Calculated properties

* a-HfO2 with 6.7 surface OH sites per nm², band of the O-H stretch of weakly hydrogen-bonded OH bonded to two Hf (the higher in wavenumber of 2 such; 2 modes per cell) at the reacting site after the step O-H* + HfCl4 → O-HfCl3* + HCl, in-plane cell area of 1.2 nm²: r2SCAN+rVV10 (remark: not checked against measurements; one small patch, and a learned potential made the glass; the product may have lower forms) per-cell infrared absorption intensity for light polarized normal to the surface 58 km/mol